DFT results

formula, symmetry, functional, average Fe Bader charge [e], average Co Bader charge [e], average Si Bader charge [e]
Fe2CoSi, Pmmm, DFT-r2SCAN, 0.13, -0.33, 0.07